originally adsorbate-free Si(100) with buckled dimer rows in p(2×2) order, with 5.1 HCl nm⁻² added by adsorption, 1.18 nm² cell by HSE06//r2SCAN+rVV10 (remark: a rebuilt layer, which a real surface needn't reach; r2SCAN+rVV10 missed its lab check on level shifts) → VBM position of the slab on the absolute vacuum scale -6.35 eV, CBM of the slab vs. vacuum -4.51 eV
a-Si<sub>3</sub>N<sub>4</sub> with 4.3 NH<sub>2</sub>/nm² and 4.3 NH/nm², inhibitor layer of methanesulfonic acid (bound by MeSO3H + NH2* → CH3SO3* + NH3), 1.16 nm² cell, 0.9 molecules per nm² by r2SCAN+rVV10 (remark: one patch of a glass that a learned potential made; the slab has a lower form) → highest occupied Kohn-Sham eigenvalue of the slab, measured from the vacuum level -4.77 eV, LUMO energy of the slab relative to the vacuum level -0.86 eV
amorphous SiO<sub>2</sub> with a surface OH density of 4.1 nm⁻², etch step (*O)3SiF + MeOH(g) → (*O)2SiF(OCH3) + *OH (MeOH breaking the Si-O back bond), at the Si that starts bonded to F at 1.58, O at 1.60, O at 1.61 and O at 1.63 Å, whose 1.63 Å bond breaks, 1.45 nm² cell by r2SCAN+rVV10 (remark: one patch of a glass that a learned potential made; one site of one small amorphous model; the reference surface relaxed to a lower form; the surface is metastable, as it has a lower form) → position of the slab's highest filled level prior to reaction, with the vacuum level set to zero -8.31 eV, E<sub>LUMO</sub> − E<sub>vac</sub> of the slab before reaction -2.09 eV, change Δp in the outward component of the cell's electric dipole moment from the starting surface to the activated complex 0.09 e Å
initially clean α-Al<sub>2</sub>O<sub>3</sub>(0001) slab in which 0.7 oxygen atoms per nm² have each been exchanged for 2 Br, 1.37 nm² cell by HSE06//r2SCAN+rVV10 → VBM position of the slab on the absolute vacuum scale -7.39 eV, CBM of the slab vs. vacuum -2.48 eV